According to rSCAN, PdNi [R-3m] (remark: doubtful: it includes the strain energy of another functional's geometry) has an energy relative to the C2/m structure of 23.32 meV/atom.